- (010)-oriented orthorhombic B6Gd2Ru surface [Pbam], B termination above GdB and, on the other side, B termination above B: DFT-r2SCAN average surface energy 2.61 J m⁻², mean surface stress (fxx + fyy)/2 (tension positive) 1.8 N/m
- (001)-oriented orthorhombic Ru6Sc5W surface [Cmmm], 3 Ru termination above Sc2W and, on the other side, 3 Sc termination above 3 Ru: DFT-r2SCAN average surface energy 2.38 J m⁻², mean surface stress (fxx + fyy)/2 (tension positive) 1.0 N/m
- (010)-oriented orthorhombic Fe4Si2Zr surface [Pnnm], Zr termination above Fe and, on the other side, Fe termination above Fe and Si: DFT-r2SCAN average surface energy 2.33 J m⁻², mean surface stress (fxx + fyy)/2 (tension positive) 0.9 N/m
- (10-11)-oriented beta-MoSi2 surface, Si termination above MoSi and, on the other side, 2 Si termination above Si: DFT-r2SCAN average surface energy 2.14 J m⁻², mean surface stress (fxx + fyy)/2 (tension positive) 2.6 N/m
- (10-10)-oriented trigonal NaTb(SO4)2·H2O surface [P3121], a half-occupied layer of H termination above a half-occupied layer of H, O (out of OH) and O and, on the other side, O termination above 3 O, H (out of OH), a half-occupied layer of H, S, NaTbO, S, a half-occupied layer of H and OH: DFT-r2SCAN average surface energy 0.35 J m⁻², offset of occupied surface levels above the VB edge 0.53 eV, unoccupied surface-state depth (Ec − Ess) 0.39 eV, mean surface stress (fxx + fyy)/2 (tension positive) 0.4 N/m
- (10-10)-oriented hexagonal BaO12Sr2Y6 surface [P-6], O termination above O and Sr and, on the other side, 2 O termination above BaY2: DFT-r2SCAN average surface energy 1.01 J m⁻², offset of occupied surface levels above the VB edge 0.36 eV, mean surface stress (fxx + fyy)/2 (tension positive) 0.3 N/m
- (111)-oriented B20 GeRu surface [P213], Ge termination above Ru and, on the other side, 3 Ru termination above 3 Ge: DFT-r2SCAN average surface energy 1.92 J m⁻², mean surface stress (fxx + fyy)/2 (tension positive) 0.7 N/m
- (103)-oriented tetragonal Ag2BeS4Sn surface [I-4], S termination above Sn and, on the other side, Ag termination above S: DFT-r2SCAN average surface energy 0.56 J m⁻², mean surface stress (fxx + fyy)/2 (tension positive) 0.4 N/m
- DyAl3 [R-3m], (01-12) surface, ending in 2 Al over DyAl and, on the other side, ending in Al over Dy: DFT-r2SCAN average surface energy 1.30 J m⁻², mean surface stress (fxx + fyy)/2 (tension positive) 1.4 N/m
- (010)-oriented triclinic Ba5In5O12 surface [P-1], In termination above O and, on the other side, O termination above BaO: DFT-r2SCAN average surface energy 0.49 J m⁻², mean surface stress (fxx + fyy)/2 (tension positive) -0.1 N/m
- (0001)-oriented hexagonal B3Co7Sm2 surface [P6/mmm], 3 Co termination above Sm and, on the other side, SmCo2 termination above 3 Co: DFT-r2SCAN average surface energy 2.00 J m⁻², mean surface stress (fxx + fyy)/2 (tension positive) 0.0 N/m
- Ti3Ni4Sb4 [I-42m], (101) surface, ending in half a plane of Sb over Ni: DFT-r2SCAN average surface energy 1.62 J m⁻², offset of occupied surface levels above the VB edge 0.24 eV, unoccupied surface-state depth (Ec − Ess) 0.38 eV, mean surface stress (fxx + fyy)/2 (tension positive) 1.3 N/m
- (021)-oriented orthorhombic KO10V4 surface [Cmcm], KO2 termination above V and, on the other side, O termination above V: DFT-r2SCAN average surface energy 0.68 J m⁻², mean surface stress (fxx + fyy)/2 (tension positive) 0.4 N/m
- (001)-oriented tetragonal Ga2MgMnRh4 surface [P4/mmm], MgGa termination above 2 Rh and, on the other side, 2 Rh termination above MnGa: DFT-r2SCAN average surface energy 2.17 J m⁻², mean surface stress (fxx + fyy)/2 (tension positive) 0.9 N/m
- (100)-oriented tetragonal Cu4P2SbSr surface [P4/mmm], SrCu2Sb termination above Cu2P2 and, on the other side, Cu2P2 termination above SrCu2Sb: DFT-r2SCAN average surface energy 0.88 J m⁻², mean surface stress (fxx + fyy)/2 (tension positive) 0.5 N/m
- (211)-oriented A-site-ordered perovskite CaO12Pd3V4 surface, O termination above O and, on the other side, O termination above O and O: DFT-r2SCAN average surface energy 0.87 J m⁻², mean surface stress (fxx + fyy)/2 (tension positive) -0.6 N/m
- Ti2Pt2AlSb [I-42d], (101) surface, ending in half a plane of Pt over TiSb: DFT-r2SCAN average surface energy 1.85 J m⁻², mean surface stress (fxx + fyy)/2 (tension positive) 2.0 N/m
- (0001)-oriented trigonal LaPt2ScSi2 surface [P-3m1], PtSi termination above Sc and, on the other side, La termination above PtSi: DFT-r2SCAN average surface energy 1.52 J m⁻², mean surface stress (fxx + fyy)/2 (tension positive) 1.2 N/m
- (100)-oriented tetragonal N5Y4Zr surface [I4/m], a half-occupied layer of YN termination above ZrN and, on the other side, a half-occupied layer of YN termination above Y: DFT-r2SCAN average surface energy 1.71 J m⁻², mean surface stress (fxx + fyy)/2 (tension positive) 1.3 N/m
- (010)-oriented orthorhombic GaMg4Sr surface [Cmcm], 2 Mg termination above Mg and, on the other side, Mg termination above Sr: DFT-r2SCAN average surface energy 0.73 J m⁻², mean surface stress (fxx + fyy)/2 (tension positive) -0.1 N/m
- Ti3Co5B2 [P4/mbm], (110) surface, ending in 2 Ti over TiCo2 and, on the other side, ending in TiCo2 over B: DFT-r2SCAN average surface energy 2.93 J m⁻², mean surface stress (fxx + fyy)/2 (tension positive) 3.4 N/m
- (111)-oriented cubic GdMg3 surface [Fm-3m], Gd termination above Mg and, on the other side, Mg termination above Mg and Mg: DFT-r2SCAN average surface energy 1.12 J m⁻², mean surface stress (fxx + fyy)/2 (tension positive) 0.9 N/m
- (100)-oriented cubic InNbRu2 surface [Fm-3m], 2 Ru termination above NbIn and, on the other side, NbIn termination above 2 Ru: DFT-r2SCAN average surface energy 2.80 J m⁻², mean surface stress (fxx + fyy)/2 (tension positive) 3.1 N/m
- Ca3Y3ScS8 [R-3m], (10-11) surface, ending in half a plane of CaY2 over 4 S: DFT-r2SCAN average surface energy 1.21 J m⁻², mean surface stress (fxx + fyy)/2 (tension positive) -0.1 N/m